Simulation summary

Compound  Space group  System  Theory  Remark  Formation energy [eV/atom]  experiment
tetragonal calcium zinc oxide CaZnO2  P-4m2  -  DFT-LDA  -  -2.31  -
orthorhombic niobium vanadium carbide NbV2C  Cmcm  -  vdW-DF3-opt1  -  -0.42  -
monoclinic titanium nitride Ti3N4  C2/m  -  AM05  doubtful: it includes the strain energy of another functional's geometry  -1.73  -
AlB2P3  P3m1  -  GGA-PBEsol  -  -0.23  -
rhombohedral ordered CdSe0.75Te0.25  R3m  -  r²SCAN  -  -0.70  -
orthorhombic ordered Al0.25In0.25Ga0.5OF  Amm2  -  HSE  -  -2.39  -
tetragonal TiCuAl2 intermetallic  P4/mmm  -  DFT-LDA  -  -0.44  -
Hf4C2SiSn  P-6m2  -  r²SCAN  -  -0.87  -
orthorhombic hafnium zirconium silicide HfZrSi  Ima2  -  DFT-LDA  doubtful: it includes the strain energy of another functional's geometry  -0.80  -
In2Al2AsSb3  R3m  -  optB88-vdW  -  -0.20  -
tetragonal HfIr intermetallic  P4/mmm  -  r²SCAN  -  -0.95  HfIr (phase not stated): formation enthalpy -196.1 kJ/mol (crystal structure not reported)
CsRbK2Cd4As4  C2/m  -  optB88-vdW  -  -0.51  -
Ag5Au  Pmmm  -  HSE  -  -0.03  -
monoclinic AlInGaBSb3As  Pm  -  HSE  -  0.01  -
Ba2Cu2HfSe4S  Cm  -  WC  doubtful: it includes the strain energy of another functional's geometry  -1.39  -
rhombohedral Sn7S5Se2  R-3m  -  rMS-RPBEl  -  -0.28  -
rhombohedral ordered In0.75Ga0.25N  R-3m  -  r²SCAN  -  0.06  -
Zn2GeSiSb3As  P1  -  r²SCAN  -  -0.08  -
hexagonal Ta4SiC2Sb  P-6m2  -  r²SCAN  -  -0.47  -
tetragonal HfTaAg intermetallic  P4/nmm  -  HSE  -  -0.04  -
tetragonal TaAu intermetallic  P4/nmm  4/4 SL  MACE-MPA-0 (machine-learned potential)  -  -0.07  -
orthorhombic hafnium molybdenum carbide HfMo3C4  Cmmm  -  PET-OMat-S (machine-learned potential)  -  -0.18  -
L21 VNi2Al  -  -  RPA@PBEsol  doubtful: it includes the strain energy of another functional's geometry  -0.37  -
tetragonal LaVO4  -  -  BEEF-vdW  -  -3.13  -